Simulation summary

YNi5Ge3 (Pnma)
functional: r²SCAN
E_form: -0.5 eV atom⁻¹